a-HfO2 slab with 6.7 surface OH per nm², reaction Hf(NMe2)4 → HfC8H24N4(H)* (in which the surface's O-H bond parts, with what it took from the surface in brackets; Hf(NMe2)4 = tetrakis(dimethylamido)hafnium) at a full inhibitor layer of 3-hexyne (bound by hexyne + H* → C6H11*; 2.5 per nm²), 1.19 nm² of surface per supercell
functional: r2SCAN+rVV10
remark: one patch of a glass that a learned potential made
reacting N-H distance at the transition state: 1.25 Å
reacting O-H distance at the transition state: 1.29 Å

model native oxide of W: a-WO3, 4.1 OH nm⁻², reaction Hf(NMe2)4 → HfC8H24N4(H2)* (in which the surface's O-H bond parts, with what it took from the surface in brackets; Hf(NMe2)4 = tetrakis(dimethylamido)hafnium) at a full inhibitor layer of acetic acid (bound by AcOH + OH* → C2H3O2* + H2O; 3.4 per nm²), less one molecule per cell,, 1.46 nm² of surface per supercell
functional: r2SCAN+rVV10
remark: one patch of a glass that a learned potential made
reacting N-H distance at the transition state (shorter of two): 1.91 Å
reacting N-H distance at the transition state (longer of two): 3.39 Å
reacting O-H distance at the transition state (shorter of two): 0.98 Å
reacting O-H distance at the transition state (longer of two): 1.01 Å